Calculated properties

perovskite cell of 8 SrTiO3 units with 6 of its titanium atoms replaced by zirconium, one special quasirandom structure, stress-free by r²SCAN+rVV10 (remark: not checked against measurements) -> energy relative to 0.25 perovskite SrTiO3 + 0.75 perovskite SrZrO3 60.5 meV per formula unit